Simulation summary

Crystal, Space group, System, Method, Mean nearest-neighbour (NN) distance of tin for a coordination number of 6 [Å]
PtSnPd₂Te₄, "P1̄, triclinic", periodic 2/2 multilayer, PBEsol, 2.907
SnZrSrBaO₆, "Pmmm, orthorhombic", periodic 1/1 multilayer, PBE, 2.083